Computed values

Cu2HfIn in Fm-3m; G0W0@r2SCAN; τe at 2 eV (G₀W₀): 7.4 fs; electron IMFP at 2 eV (G0W0): 3.2 nm; electron IMFP at 5 eV (G0W0): 1.05 nm; G0W0 hole lifetime at 2 eV: 13.8 fs; G0W0 hole inelastic mean free path at 2 eV: 8.4 nm
NbNi8 in I4/mmm; r2SCAN+rVV10; largest site-resolved magnetic moment: 0.44 Bohr magnetons; spontaneous magnetization: 0.29 T; spin polarization ratio at the Fermi energy (absolute value): 68 %; energy change from FM to the most stable non-FM ordering: 11 meV per magnetic atom
BaSrMgTeO6 in P4/nmm; HSE06; computed minimum direct band gap: 4.35 eV; mass density: 6.09 g/cm³; energy relative to competing phases: 4 meV/atom
Ba2ZnSb2 in Ibam; AMSET without the carriers' screening of phonons (r2SCAN's bands fitted to HSE06's, with spin-orbit coupling); p-type carrier mobility at 900 K computed with AMSET: 13 cm2/V·s; AMSET-calculated p-type power factor maximized over carrier concentration at 900 K: 12.4 μW/(cm K²); Seebeck coefficient calculated with AMSET at 900 K and a hole concentration of 10¹⁹ cm⁻³: 377 μV K⁻¹; figure of merit zT at 900 K and optimal hole doping, using an assumed value of κl: 0.71; μh (AMSET, 900 K, second-best axis): 13 cm2/V·s; intrinsic hole–polar-phonon scattering rate at 900 K: 222.4 per ps
CaSnTeO6 in P312; G0W0@r2SCAN; computed smallest vertical QP gap minus fundamental QP gap (G₀W₀ without e–h interaction): 0.29 eV
ZrTaSi in Pnma; phonons alone in r2SCAN, at 300 K; r2SCAN electron mean free path at 300 K: 6.4 nm
KHo2CuSe4 in Cmcm; Boltzmann equation in r2SCAN; relative coherence contribution to the lattice thermal conductivity at 300 K (r2SCAN): 7.09 %; r2SCAN Boltzmann-transport lattice thermal conductivity anisotropy (highest/lowest direction) at 300 K: 1.90; lattice contribution to the thermal conductivity along the least conducting axis at 300 K, calculated by solving the BTE with the r²SCAN functional: 1.51 W/(m·K); average frequency-normalised phonon broadening at 300 K at the r2SCAN level: 2.3 %; mean κ_lat at T = 300 K obtained by solving the phonon Boltzmann equation with r2SCAN force constants: 1.99 W/(m·K)
Ba4Sb2O in I4mm; r2SCAN+rVV10; K0: 37 GPa
Ag2SnTe2Se in Cmc21; HSE06; computed minimum direct band gap: 0.53 eV
BaSn2Bi in Cm; r2SCAN+rVV10; width of the photon-energy range with indefinite permittivity: 0.00 eV; chroma: 2; lightness L*: 82.5; color coordinate a*: 0.00; b* (yellowness/blueness): 2; lowest plasma energy Ep over electric-field directions: 2.43 eV
Ti3PN in Cmcm; linear response in r2SCAN; electron-phonon mass enhancement parameter λ: 0.28
spinel CdSc2Se4; r2SCAN+rVV10; phonon thermal conductivity κph in the direction where it is highest, from the Boltzmann equation with r2SCAN at 300 K: 4.94 W/(m·K)
NaSrCu in Cmcm; r2SCAN; shear modulus: 9 GPa; Young modulus: 22 GPa
Bi2ScSe4Cl in C2/m; perturbation theory (r2SCAN); electronic relative permittivity εel provided to AMSET: 9.5
RbLaO2 in R-3m; r2SCAN; shear modulus: 37 GPa; Young modulus: 94 GPa
GaSbS4 in P2/m; derived from AMSET without the carriers' screening of phonons (r2SCAN's bands fitted to HSE06's, with spin-orbit coupling), and from the phonons' Boltzmann equation (r2SCAN+rVV10); maximum n-type thermoelectric figure of merit at 900 K (κL scaled from 300 K): 0.35
TiTaSi in Fddd; r2SCAN; shear modulus: 127 GPa; Young modulus: 311 GPa
Fe5Ni7 in P4/mmm, double counting: fixed, bands: r2scan, kelvin: 600; r2SCAN+DMFT at 600 K with a fixed double counting; relative change in resistivity for a tenfold reduction in the assumed scattering rate: 6 %; DMFT-calculated S²/ρ in the PM phase at 600 K: 0.4 μW/(cm K²); electronic contribution to the thermal conductivity of the paramagnetic phase at 600 K (DMFT): 18.2 W/(m·K)
CuNbO3 in C2/m; Boltzmann equation in r2SCAN; ratio of coherence conductivity κc to total lattice thermal conductivity κL at 300 K (BTE with the r2SCAN functional): 30.01 %; r2SCAN Boltzmann-transport lattice thermal conductivity anisotropy (highest/lowest direction) at 300 K: 2.18; lattice contribution to the thermal conductivity along the least conducting axis at 300 K, calculated by solving the BTE with the r²SCAN functional: 1.14 W/(m·K); mean fractional phonon linewidth at T = 300 K from r²SCAN Boltzmann transport calculations: 6.01 %; mean κ_lat at T = 300 K obtained by solving the phonon Boltzmann equation with r2SCAN force constants: 1.67 W/(m·K); direction-averaged κL (r2SCAN, 300 K, 50 nm grains): 1.3 W/(m·K)
(001) Y2W2C3 surface in C2/m; r2SCAN; surface energy σ: 2.0 J/m2
spinel CoMn2O4, temperature: 300, mass of: Co, mass: 24.3; Boltzmann equation in r2SCAN+U, with Co's mass set to 24.3; mean phonon Γ/ω at 300 K (r2SCAN+U BTE, atomic mass of one species altered): 1.04 %; coherence fraction κC/κL at 300 K (r2SCAN+U, BTE, one element's mass changed): 2.57 %; proportion of heat-carrying phonon scattering caused by 4-phonon interactions at 300 K (Peierls-Boltzmann equation, r2SCAN with a Hubbard U correction, one element assigned a different mass): 4.9 %; phonon MFP at 50% κL accumulation at 300 K from the r2SCAN+U BTE with the atomic mass of one element modified: 105.7 nm
Gd3Ni6Si2 in Im-3m; r2SCAN; computed bandgap: 0.0 eV
PdGeS in Pca21; r2SCAN; mass density: 6.77 g/cm³; energy relative to competing phases: -29 meV/atom; energy of cohesion: 4.14 eV per atom
Co4Al3Ge in Pmmm; r2SCAN; chroma: 1; lightness L*: 73; color coordinate a*: -1; b* (yellowness/blueness): 1; lowest plasma energy Ep over electric-field directions: 3.01 eV; ratio of the second-largest to the largest principal plasma energy: 0.94
Nd3Rh2Ge2 in Pbcm; r2SCAN; shear modulus: 33 GPa; Young modulus: 88 GPa
Mn2RhSn3 in Cmmm; PBEsol; max. current spin polarization P_max over all directions (e–ph scattering only): 0.00 %; magnitude of the mean spin polarization P of the phonon-limited conductivity: 0.00 %; ρph(300 K) along the most conductive axis: 28.67 μΩ·cm
W3Ge4 in I4/mmm; the Boltzmann equation for a metal (r2SCAN, scaled by Ziman's formula, with PBEsol's spin-orbit correction); ρph(77 K) from Ziman's formula (r2SCAN, with any SOC correction): 6.96 μΩ·cm
(010) Mg3ZnGa3 surface in C2/m; PBEsol; electron work function: 4.1 eV
CaSnF4 in P4/mmm; r2SCAN; mass density: 4.36 g/cm³; energy relative to competing phases: 88 meV/atom; energy of cohesion: 4.72 eV per atom
Sc4RuAl3 in Im-3m, spin-orbit: if heavy; r2SCAN with the coupling to phonons; electronic heat capacity coefficient calculated with r2SCAN, after any correction for spin-orbit interaction: 38.31 mJ/(mol K²)
CsBe4P3 in P4/mmm; phonons at Γ and the response to a field (r2SCAN+rVV10); AMSET input static dielectric constant ε0: 14.5; polar phonon effective energy ħω_eff: 35 meV
LaNi2Rh3 in P6/mmm; r2SCAN; ρ(300 K) for 8 nm × 8 nm wire (r2SCAN, SOC-corrected where applicable): 32.9 μΩ·cm; Drude scattering time τ at 300 K: 8.6 fs; ρph(77 K) from Ziman's formula (r2SCAN, with any SOC correction): 4.43 μΩ·cm; Drude plasma frequency calculated with r2SCAN: 4.77 eV; phonon-limited TCR at 300 K (r2SCAN, including any SOC correction): 0.356 % per K; resistivity anisotropy ρ_max/ρ_min (r2SCAN, with any spin-orbit correction): 1.05